Compound; Space group; System; Method; Remark; Work function [eV]
YRuSi; Pnma; (010) surface, 4.3 Å film; BEEF-vdW; -; 3.36
CaFe2SiP; I4mm; (100) surface, 5.8 Å film; DFT (PBEsol); -; 3.90
scandium monogermanide; -; (001) slab, around 10 Å in thickness; DFT (PBEsol); -; 2.88
platinum diselenide; -; Cl_Se defect in a sheet, Cl doping level: 7.14%; DFT (r2SCAN); doubtful; 4.63